HfZrMoZn(110) (P4mm) (4.8-Å-thick slab) was studied in r2SCAN meta-GGA, where its surface energy σ equals 1.90 J/m2.
Ba$_2$Pt$_6$GeAs(11-20) (R-3m) (10.0-Å-thick slab) was studied in DFT (PBEsol), where its surface energy σ equals 0.96 J/m2.
Within r2SCAN+SOC, Hf$_4$Mn (I4/m) is found to have a DOS near E$_F$ (about ±0.4 eV) of 0.907 states/eV per atom.
Within SOGGA, a neutral Mg-on-Co antisite in Mg2RuCoSb2 (C2/c) (24-atom cell) is found to have a DOS near E$_F$ (about ±0.4 eV) of 0.568 states/eV per atom, a degree of spin polarisation around E$_F$ of -0.65 %, a cell spin magnetic moment of 0.437 μ_B and a largest atomic spin magnetic moment of 0.254 μ_B.
Cd3HgS4 (Amm2) was studied in DFT (PBEsol), where its G$_H$ equals 8.74 GPa, its polycrystalline Young's modulus (Hill) equals 24.91 GPa, its mixing energy relative to HgS and CdS in the P42/mnm structure equals 3.060 meV atom⁻¹, its Poisson's ratio from the Hill-averaged bulk and shear moduli equals 0.426, its longitudinal acoustic velocity (polycrystalline average) equals 3.582 km s⁻¹ and its S-wave velocity of the polycrystalline material equals 1.289 km s⁻¹.
Cd$_3$S$_2$Te(010) (Fdd2) (12.8-Å-thick slab) was studied in r2SCAN-L, where its IP equals 5.75 eV.
MgHfPt2Sb2 (I-42d) was studied in PET-MAD-S 1.6 (machine-learned potential), where its V/N equals 21.3 Å^3/atom.
Within HSE06 hybrid DFT, silicon incorporated on the phosphorus sublattice (Si$_{P}$) (site 4 of 5) in In$_4$Al$_4$P$_5$Sb$_3$ (Pm) (on 1 of 10 sublattice sites) (remark: doubtful: it includes the strain energy of another functional's geometry) is found to have a substitutional energy of 1.76 eV.
Within DFT (PBEsol), Pb$_2$CN$_2$Br$_2$ (C2/m) is found to have a directional harmonic mean hole mass ⟨1/m$_h$*⟩⁻¹ of 0.622 m_0, a G$_H$ of 14.05 GPa, a polycrystalline Young's modulus (Hill) of 37.37 GPa, a frequency of the highest optical mode at Γ in the computed cell of 1969 cm-1, a Poisson's ratio from the Hill-averaged bulk and shear moduli of 0.330 and a longitudinal acoustic velocity (polycrystalline average) of 2.925 km s⁻¹.
Within PET-OMat-S (machine-learned potential), a neutral Mn vacancy (11-fold site) in Mn7P4 (P-6m2) (33-atom cell, P-rich) is found to have a formation energy of 0.75 eV.
Zinc incorporated on the mercury sublattice (Zn$_{Hg}$) (next to 1 S and 3 Se) in Hg$_3$SSe$_2$ (Cm) (on 1 of 18 sublattice sites) was studied in DFT (PBEsol), where its substitutional energy equals -0.89 eV.
V$_5$PtC$_2$ (Immm) was studied in DFT (PBEsol), where its Debye temperature (elastic) equals 479.8 K.